Simulation summary

GGA-PBEsol predicts that PbSnSSe (space group Pmm2) (-0.75% biaxial strain in the (001) plane) has a theoretical E_gap of 0.0 eV.